Simulation summary

| Formula | Symmetry | Method | Heat of formation [eV atom⁻¹] |
|---|---|---|---|
| rhombohedral Li<sub>2</sub>Ga<sub>2</sub>TiGeO<sub>8</sub> | R3, rhombohedral | r2SCAN | -2.36 |
| In6MoO12 | R-3 | r2SCAN | -1.88 |
| trigonal B<sub>3</sub>S<sub>4</sub>Br | P3<sub>1</sub>21, trigonal | r2SCAN | -0.52 |
| Li2ThI6 | P-31c | r2SCAN+rVV10 | -1.37 |